Simulation summary

At the r2SCAN+rVV10 level, Sn2Sb2O5 in C222_1 shows a calculated bandgap energy of 0.00 eV.
According to r2SCAN, W2Fe3Co in R-3m has a calculated bandgap energy of 0.00 eV.
According to r2SCAN+U, VSi2B2O8 in P-3 has a calculated bandgap energy of 3.78 eV.
According to r2SCAN, ZnGa2TiO6 in Pna2_1 has a calculated bandgap energy of 3.59 eV.